First-principles data

formula  symmetry  system  theory  V/N [Å³ per atom]
MgZn2O3  P-3m1, trigonal  at 9 GPa  rigid-ion Morse (force field)  8.8
MgY2GeS6  P-6m2, hexagonal  at 4 GPa  GGA-PBE  22.3
SnSi11  Cm  at 2 GPa  GFN1-xTB (tight binding)  24.1
zinc-blende AlP  F-43m  -  PW91  20.9
Al2NP  P3m1  +0.5% biaxial strain in the (0001) plane  SevenNet-l3i5 (machine-learned potential)  14.8
CdHgTe2  P-4m2, tetragonal  -  GGA-PBEsol  34.2
Cd4Hg2SeS5  P3m1, trigonal  +3% biaxial strain in the (11-20) plane  GGA-PBE  28.1
CuNi  P-6m2, hexagonal  at 7.5 GPa  GGA-PBE  10.9